* Sn2Ge5Si (space group P1): MACE-MPA-0 (machine-learned potential) average volume per atom 25.8 Å^3/atom
* Ag2Cr2SnS6 (space group C2/m), (110) surface, 10.3 Å film: r2SCAN meta-GGA computed energy gap 0.77 eV
* PdTe (space group R3m), neutral Pd vacancy, 30-atom cell: r2SCAN meta-GGA mean radial shift ⟨Δr⟩ of the defect's first neighbours (negative if inward) -0.007 Å, largest displacement magnitude among host-lattice atoms 0.108 Å
* CoNiCu (space group P4mm), (110) surface, 3.5 Å film: HISS N(E) within ~0.2 eV of E$_F$ 0.129 states/eV per atom, spin polarization P close to the Fermi level 52.13 %, largest atomic spin magnetic moment 2.029 μ_B
* CsCl-type LiPb: PBEsol+SOC N(E) within ~0.4 eV of E$_F$ 0.352 states/eV per atom
* CsAgS$_3$ (space group No. 15): r2SCANh computed max. energy gap near E$_F$ 2.226 eV, computed energy gap between occupied and unoccupied states 2.226 eV
* ScNbCo2 (space group P4/mmm), (110) surface, 4.3 Å film: DFT (PBEsol) ⟨d$_{NN}$⟩ 2.401 Å, film thickness t from the outermost nuclear positions 2.360 Å, minimum interatomic distance 2.331 Å
* PtSeTe (space group P21/m), (010) surface, 7.8 Å film: mBEEF (remark: doubtful: it includes the strain energy of another functional's geometry) surface energy per unit area 0.83 J m-2
* PdNiF$_2$ (space group No. 166): DFT (PBEsol) (remark: without LO-TO splitting) ω$_{max}$(Γ) 369 cm-1
* GaAl2C (space group P63/mmc), (10-10) surface, 7.9 Å film: GAM N(E) within ~0.2 eV of E$_F$ 0.206 states/eV per atom
* CaMgP$_2$Se$_6$ (space group No. 146), two-dimensional (2D) nanosheet, number of layers: 1: r2SCAN+rVV10 electron affinity 4.01 eV
* TiHfCN (space group No. 99), Ti-site Zr (Zr$_\text{Ti}$) (next to 5 C and 1 N), substitution level 1/12: HSE06 hybrid DFT (remark: doubtful: it includes the strain energy of another functional's geometry) substitutional energy -0.03 eV
* Ti$_2$MoAu (space group No. 123), (110) face, 9.1 Å thick layer: HSEsol WF 4.40 eV
* ScRhCu$_4$ (space group No. 216), Sc-site Hf (Hf$_\text{Sc}$), substitution level 1/4: PET-OMAD-S (machine-learned potential) substitutional energy 0.04 eV
* AlB2-type scandium diboride, Sc-site Pb (Pb$_\text{Sc}$), substitution level 1/8: PET-OMat-S (machine-learned potential) substitutional energy 5.60 eV
* MgTiGa2 (space group P4/mmm), neutral Ti-on-Ga antisite, 32-atom cell, from the pure elements: r2SCAN-L (remark: doubtful: it includes the strain energy of another functional's geometry) formation energy E$_f$ 0.79 eV
* La$_7$Ir$_3$ (space group No. 186), neutral La vacancy defect (v$_\text{La}$) (site 1 of 3), 40-atom supercell: OFR2 N(E) within ~0.4 eV of E$_F$ 1.081 states/eV per atom
* Hf$_2$RuPdBi$_2$ (space group No. 122), (010) face, 9.0 Å thick layer: HSE06 hybrid DFT ionization energy 3.95 eV
* NbW$_2$MoCo$_8$ (space group No. 156), neutral W vacancy defect (v$_\text{W}$) (next to 12 Co, 1 Mo and 3 W), 36-atom supercell: r2SCAN meta-GGA (remark: doubtful: the cells may be in different spin or electronic states, so their differences needn't come from the stated change) N(E) within ~0.4 eV of E$_F$ 1.014 states/eV per atom, spin polarization P close to the Fermi level -33.12 %, net spin magnetization integrated over the cell 40.37 μ_B, largest atomic spin magnetic moment 1.741 μ_B
* Ba$_8$Sb$_5$Te (space group No. 82), neutral Ba vacancy defect (v$_\text{Ba}$) (site 2 of 2), 28-atom simulation cell, with respect to the elemental phases: SevenNet-0 (machine-learned potential) formation energy E$_f$ 2.38 eV
* ordered Mg$_{0.5}$Zn$_{0.5}$Se (space group No. 187): r2SCAN meta-GGA length of lattice vector a 4.346 Å, unit cell dimension c 5.751 Å, ρ 4.372 g/cm3, ⟨d$_{NN}$⟩ 2.509 Å, Se–neighbour distance averaged over the 5 closest atoms 2.655 Å
* CdI2-type titanium ditelluride, Te-site Cl (Cl$_\text{Te}$), substitution level 1/18: r2SCAN+D3(BJ) substitutional energy -1.17 eV
* AuAl (space group No. 193), (0001) face, 9.5 Å thick layer: HSEsol (remark: doubtful: it includes the strain energy of another functional's geometry) surface energy per unit area 1.13 J m-2
* Ni$_{12}$Zn$_3$Ge (space group No. 229): BEEF-vdW N(E) within ~0.4 eV of E$_F$ 1.051 states/eV per atom, spin polarization P close to the Fermi level -35.74 %, largest atomic spin magnetic moment 0.361 μ_B